Simulation summary

crystal	space group	system	method	remark	result
MnFe$_2$ZnN	P4/mmm	point defect Ni$_\text{Fe}$, 1 in 12	PBEsol+DMFT	-	largest paramagnetic-state d-shell local moment at long times 1.958 Bohr magnetons; maximum equal-time d-shell moment 2.629 Bohr magnetons
TaMnCo$_2$ (110) surface	Fm$\bar{3}$m	4.2 Å film	PBEsol+DMFT	-	largest paramagnetic-state d-shell local moment at long times 3.752 Bohr magnetons; maximum equal-time d-shell moment 3.871 Bohr magnetons
V2GaC	P63/mmc	-	PBEsol+DMFT	-	largest paramagnetic-state d-shell local moment at long times 0.126 Bohr magnetons; maximum equal-time d-shell moment 1.804 Bohr magnetons
TaW$_2$Mo	Fm$\bar{3}$m	point defect V$_\text{Mo}^{0}$, 32-atom cell	PBEsol+DMFT	-	largest paramagnetic-state d-shell local moment at long times 0.053 Bohr magnetons; maximum equal-time d-shell moment 1.731 Bohr magnetons
Tl$_3$CoCl$_5$	I4/mcm	point defect Rb$_\text{Tl}$ (8-fold site), 1 in 12	PBEsol+DMFT	-	largest paramagnetic-state d-shell local moment at long times 2.868 Bohr magnetons; maximum equal-time d-shell moment 2.893 Bohr magnetons
cubic BaNbO$_3$	-	-	PBEsol+DMFT	-	largest paramagnetic-state d-shell local moment at long times 0.207 Bohr magnetons; maximum equal-time d-shell moment 1.488 Bohr magnetons
W4CoCuAl10	Pmmm	-	PBEsol+DMFT	-	largest paramagnetic-state d-shell local moment at long times 1.342 Bohr magnetons; maximum equal-time d-shell moment 1.735 Bohr magnetons
YCoRuGe$_2$ (100) surface	I$\bar{4}$m2	6.1 Å film	PBEsol+DMFT	-	largest paramagnetic-state d-shell local moment at long times 0.469 Bohr magnetons; maximum equal-time d-shell moment 1.470 Bohr magnetons; mass enhancement m*/m 1.368
MoMnIr$_2$	P4/mmm	-	PBEsol+DMFT	-	largest paramagnetic-state d-shell local moment at long times 1.156 Bohr magnetons; maximum equal-time d-shell moment 2.311 Bohr magnetons
TaV$_3$Te$_8$	P$\bar{6}$m2	neutral vanadium antisite on the Te site (site 2 of 4), 36-atom cell	PBEsol+DMFT	-	largest paramagnetic-state d-shell local moment at long times 2.475 Bohr magnetons; maximum equal-time d-shell moment 2.890 Bohr magnetons
Ta$_2$Co$_3$Al$_3$	P$\bar{4}$m2	point defect Fe$_\text{Co}$ (next to 6 Al, 2 Co and 4 Ta), 1 in 12	PBEsol+DMFT	-	largest paramagnetic-state d-shell local moment at long times 1.475 Bohr magnetons; maximum equal-time d-shell moment 2.181 Bohr magnetons
NbVFe$_2$	P4/mmm	point defect W$_\text{V}$, 1 in 8	PBEsol+DMFT	-	largest paramagnetic-state d-shell local moment at long times 0.974 Bohr magnetons; maximum equal-time d-shell moment 1.955 Bohr magnetons
V$_2$WSi$_6$	C222	-	PBEsol+DMFT	-	largest paramagnetic-state d-shell local moment at long times 0.219 Bohr magnetons; maximum equal-time d-shell moment 1.828 Bohr magnetons; mass enhancement m*/m 1.186
LaCr$_2$SiGeC	P4mm	-	PBEsol+DMFT	-	largest paramagnetic-state d-shell local moment at long times 0.637 Bohr magnetons; maximum equal-time d-shell moment 1.992 Bohr magnetons; mass enhancement m*/m 1.645
FePd$_6$In	P4/mmm	-	PBEsol+DMFT	-	largest paramagnetic-state d-shell local moment at long times 3.016 Bohr magnetons; maximum equal-time d-shell moment 3.125 Bohr magnetons
CaNi$_2$Ga$_2$	I4/mmm	point defect V$_\text{Ca}^{0}$, 25-atom cell	PBEsol+DMFT	-	largest paramagnetic-state d-shell local moment at long times 0.062 Bohr magnetons; maximum equal-time d-shell moment 0.971 Bohr magnetons
TiNb$_2$N$_3$	P$\bar{6}$m2	point defect C$_\text{N}$ (next to 6 Nb), 1 in 12	PBEsol+DMFT	-	largest paramagnetic-state d-shell local moment at long times 0.220 Bohr magnetons; maximum equal-time d-shell moment 1.591 Bohr magnetons
CoB$_2$O$_4$	C2/c	-	PBEsol+DMFT	not the ground state	largest paramagnetic-state d-shell local moment at long times 2.887 Bohr magnetons; maximum equal-time d-shell moment 2.907 Bohr magnetons
Na3Mn2SbO6	C2/m	Zn substituting for Mn, 1 in 6	PBEsol+DMFT	-	largest paramagnetic-state d-shell local moment at long times 4.855 Bohr magnetons; maximum equal-time d-shell moment 4.869 Bohr magnetons
L10 NiFe	-	-	PBEsol+DMFT	-	largest paramagnetic-state d-shell local moment at long times 2.232 Bohr magnetons; maximum equal-time d-shell moment 2.585 Bohr magnetons
LiBa5Nb4O15	R-3m	S substituting for O (site 1 of 3), 1 in 15	PBEsol+DMFT	-	largest paramagnetic-state d-shell local moment at long times 0.215 Bohr magnetons; maximum equal-time d-shell moment 1.453 Bohr magnetons
InCdTiCl$_6$	P312	-	PBEsol+DMFT	-	largest paramagnetic-state d-shell local moment at long times 0.994 Bohr magnetons; maximum equal-time d-shell moment 1.384 Bohr magnetons
MnVP$_2$O$_8$F$_2$	P$\bar{1}$	point defect Mn$_\text{P}^{0}$, 28-atom cell	PBEsol+DMFT	-	largest paramagnetic-state d-shell local moment at long times 3.911 Bohr magnetons; maximum equal-time d-shell moment 3.999 Bohr magnetons
HfTi$_2$O	-	(100) film, about 9 Å thick (on the ordered crystal's own axes), with Mo for the outermost Ti	PBEsol+DMFT	-	largest paramagnetic-state d-shell local moment at long times 0.192 Bohr magnetons; maximum equal-time d-shell moment 1.810 Bohr magnetons; mass enhancement m*/m 1.142